Simulation summary

Task: estimate the CCSD(T)//ωB97X-D3(BJ) result for the gas-phase ligand exchange Ga(CH3)3 + Si(CH3)3(N(CH3)2) → Ga(N(CH3)2)(CH3)2 + Si(CH3)4 (remark: not checked against measurements).
Answer: reaction enthalpy at 298 K -15.1 kJ/mol

Q: What does r2SCAN meta-GGA give for N on O's site next to N on O's site in theta-Al2O3 [C2/m] (in its lowest form at each charge) (remark: not checked against measurements)?
A: The lowest principal value of the elastic dipole (positive if it expands the crystal) (charge 0) is -9.1 eV, the middle principal value of the elastic dipole (positive if it expands the crystal) (charge 0) is 8.2 eV and the highest principal value of the elastic dipole (positive if it expands the crystal) (charge 0) is 10.9 eV.

Q: What does DD-RSH-CAM give for interstitial O in Al8SbAs7 [F-43m] (an ordered alloy) (remark: a lower state may be missing; a charge may not be stable; a further charge may be stable; this method missed its lab check)?
A: The highest stable charge is 1 e.

Q: What does r2SCAN on r2SCAN+rVV10 geometries give for reacted CO (turned into CHO2 (with OH from the slab, on Ge)) on Ge(100)-(2×1), with one OH and one H on each dimer, and every OH on the same side of the row (coverage 0.78 per nm²) (remark: other products may be lower)?
A: The shift of the vacuum level by the adsorbate (relative to the adsorbate-free surface) is 0.01 eV.